At the r²SCAN+rVV10 level, Ga<sub>2</sub>InBa<sub>2</sub>As<sub>4</sub> (space group C2/m) shows an imaginary part of the interband dielectric function at 3 eV of 14 and an imaginary part of the interband dielectric function at 5 eV of 12.